When Co substituting for Al in Cu2Sb-type MnAlGe in P4/nmm (25% Co) is calculated with r²SCAN, the a is 3.806 Å, the lattice parameter c is 5.987 Å, the mean distance between the dopant and its 9 nearest neighbours is 2.616 Å and the volume change per atom is -2.713 %.